Simulation summary

1. Ga2Ag2Te3Se(11-1) surface [#5], terminated by GaTe over AgTe and, on the other side, terminated by Se over AgGa: r2SCAN+rVV10 mean surface energy 0.41 J/m², mean tensile surface stress averaged over directions 0.7 N/m
2. Zn7MgSe8 [#216], La on the Mg site, under the most favorable growth conditions for the defect: r2SCAN with HSE06 band edges formation energy with Fermi level at valence band top (charge +1) 0.40 eV, formation energy with Fermi level at valence band top (charge 0) 2.86 eV, formation energy with Fermi level at valence band top (charge -1) 5.96 eV
3. NaCaSiO3(OH) [P21], Na on Ca's site, in the growth that favours it most: r2SCAN with HSE06 band edges (remark: further charges may be stable) formation energy with Fermi level in mid gap -0.10 eV
4. Zn3Rb2S4(011) surface [#72], terminated by ZnS over Rb, from the bulk band edges: HSE06 ionization potential 6.00 eV
5. Zr6Rh2N [C2/m], (20-1) surface, ending in Zr over ZrRh: r2SCAN work function 3.91 eV
6. In5.333Sc0.667WO12 [#148], statistically disordered mixed crystal: HSE06 computed band gap with spin-orbit coupling 3.93 eV, computed gap bowing -0.83 eV, bowing with spin-orbit coupling -1.00 eV
7. K3Os(SO2)(CN)4·H2O(100) surface [#2], terminated by half a plane of K over H, from the bulk band edges: HSE06 electron affinity 1.69 eV
8. Nb3ZrC4(01-12) surface [#166], terminated by half a plane of C over half a plane of Nb, half a plane of C and ZrNb: r2SCAN tensile surface stress averaged over directions 0.9 N/m
9. C4H2Cl2N4O2 [C2/c], F on O's site, site 8f at 0.02 0.16 0.08, in equilibrium with the phases into which the crystal would decompose: r2SCAN+rVV10 with HSE06 band edges formation energy with Fermi level at valence band top (charge +1) -0.29 eV, formation energy with Fermi level at valence band top (charge 0) 0.61 eV, formation energy with Fermi level at valence band top (charge -1) 2.80 eV
10. AuAg2Y3(103) surface [#123], terminated by AuAg2Y3 over AuAg2Y3: r2SCAN work function 3.34 eV
11. wurtzite AlN [P63mc], interstitial Ni: HSE06 zero phonon line (hole capture at charge 0) 3.00 eV, relaxation energy (hole capture at charge 0) 0.95 eV, mean phonon energy (hole capture at charge 0) 78 meV, lower bound on the Huang Rhys factor (hole capture at charge 0) 12.2, classical barrier to nonradiative capture (hole capture at charge 0) 1.10 eV, emission peak if radiative (hole capture at charge 0) 2.05 eV
12. wurtzite GaN [P63mc], B on Ga's site next to Cd on Ga's site: r2SCAN lowest energy found relative to the nearest pair (charge -1, 4.5 Å apart) 0.22 eV
13. aragonite CaCO3 [Pnma], O vacancy, site 8d at 0.09 0.03 0.82, in the growth that favours it most: r2SCAN with HSE06 band edges formation energy with Fermi level in mid gap 1.94 eV
14. double perovskite TaScBa2O6 [#225], antisite Sc on the Ta sublattice, under the most favorable growth conditions for the defect: r2SCAN with HSE06 band edges (remark: further charges may be stable) formation energy with Fermi level at valence band top (charge 0) 2.13 eV, formation energy with Fermi level at valence band top (charge -1) 2.46 eV, formation energy with Fermi level at valence band top (charge -2) 3.36 eV
15. polar orthorhombic hafnium(IV) oxide [#29], Si on the Hf site complexed with an O vacancy: HSE06 transition level above valence band (+2/+1) 4.08 eV, transition level below conduction band (+2/+1) 2.01 eV, transition level above valence band (+1/0) 4.28 eV, transition level below conduction band (+1/0) 1.80 eV, transition level above valence band (0/-1) 4.73 eV, transition level below conduction band (0/-1) 1.36 eV
16. Al12Mn5Eu2 [#166], dilute Sn dopant: r2SCAN (remark: it replaces Mn) heat of solution at saturation 0.92 eV, change of volume 8.6 Å³ per solute atom